Q: What does B3LYP-D4/C-PCM give for the second transition state in the aqueous cleavage of the Ge-Si bond of Ge(SiH3)(OH)2-SiH3 (a cluster model of SiGe) by H3PO4 (3 further explicit waters, etchant at 1 mol/L, direct path with no adduct; at this point: 2 H transfers)?
A: The Ge–Si(leaving group) distance is 4.413 Å and the magnitude of the imaginary vibrational frequency is 1120 1/cm.

Q: What does B3LYP-D4/C-PCM give for the transition state in the aqueous cleavage of the Ge-Si bond of Ge(SiH3)(OH)2-SiH3 (a cluster model of SiGe) by acid hydrolysis with H3O⁺ (3 further explicit waters, etchant at 1 mol/L, direct path with no adduct; at this point: Ge-O forms, Ge-Si breaks and 3 H transfers)?
A: The Ge–Si(leaving group) distance is 3.419 Å, the magnitude of the imaginary vibrational frequency is 105 1/cm, the Ge-O distance (forming bond) is 1.819 Å and the attack angle relative to the bond to the leaving group is 165 °.